DFT results

Crystal & Symmetry & System & Theory & Remark & Result \\
\hline
Fe3IrO6 & R-3 & (3-1-21) surface & r2SCAN & may be polar & surface energy per unit area 1.3 J/m^2 \\
Ge$_{2}$ScW & Pnma & - & r2SCAN & - & ΔH$_{f}$ -0.4 eV/atom \\
monoclinic Fe$_{2}$Tb$_{2}$Si$_{2}$C & C2/m, No. 12 & - & r2SCAN & 4f levels left out & calculated band gap 0.0 eV \\
monoclinic TaHf$_{2}$MnN$_{5}$ & C2/m, No. 12 & - & r2SCAN & - & maximum local moment m$_{max}$ 3.70 Bohr magnetons; μ_0M_s 0.00 T; energy gain of the FM state over the most stable alternative spin configuration -171 meV per magnetic atom \\
monoclinic TaCuF$_{8}$ & P2$_{1}$/c, No. 14 & - & r2SCAN+rVV10 & - & volume per atom 13 A^3/atom \\
orthorhombic In$_{3}$La$_{2}$N$_{5}$ & Cmc2$_{1}$, No. 36 & - & r2SCAN & - & volume per atom 17 A^3/atom \\
tetragonal Mn$_{4}$NbSi$_{2}$ & P4$_{2}$/mnm, No. 136 & - & r2SCAN & - & total magnetic moment per atom 0.0 μB per atom \\
tetragonal MgDy$_{2}$S$_{4}$ & I$\bar{4}$2d, No. 122 & - & HSE06 & 4f levels left out & calculated lowest direct bandgap 3.22 eV \\
orthorhombic PdCoP & Pnma, No. 62 & - & r2SCAN & - & total magnetic moment per atom 0.0 μB per atom \\
Ta3SiBi2 & Cm & - & PET-MAD, harmonic, on a structure that the potential relaxed and DFT didn't & - & frequency of the softest zone-centre optic mode with a machine-learning interatomic potential (negative when imaginary) 5 cm^-1; ω$_{max}$(Γ) (MLIP, no LO-TO splitting) 525 cm^-1; lowest vibrational wavenumber among modes that double the unit cell (machine-learned force field, negative when imaginary) 2 cm^-1; MLIP maximum phonon frequency 525 cm^-1 \\
rhombohedral BiIn$_{5}$Sb$_{3}$As & R3m, No. 160 & - & r2SCAN+rVV10 & - & bulk modulus K 46 GPa \\
NiPd5In2 & I4mm & - & PBEsol+DMFT at 600 K with a fixed double counting & - & proportion of states on the magnetic ions at the poorer edge of the DMFT band gap, defined as 0 if the gap is absent or set by a broad band 0.00 % \\
triclinic Ni$_{2}$O(SO$_{4}$)$_{2}$·9H$_{2}$O & P1, No. 1 & - & r2SCAN+rVV10 & - & volume per atom 8 A^3/atom \\
tetragonal HfScSi & P4/nbm, No. 125 & - & r2SCAN & - & density 7.19 g cm⁻³; formation energy with respect to competing phases 65 meV atom⁻¹; cohesive energy (E$_{coh}$) 5.71 eV/atom; electronic DOS g(E$_{F}$) 0.50 per eV per atom \\
orthorhombic Pd$_{9}$Ni$_{5}$Ca$_{18}$Li$_{4}$N$_{9}$ & Pmmm, No. 47 & - & r2SCAN & - & density 4.41 g cm⁻³; formation energy with respect to competing phases 39 meV atom⁻¹; cohesive energy (E$_{coh}$) 3.97 eV/atom; electronic DOS g(E$_{F}$) 0.21 per eV per atom \\
monoclinic VNi$_{3}$O$_{5}$ & Cm, No. 8 & - & r2SCAN+U & - & volume per atom 10 A^3/atom \\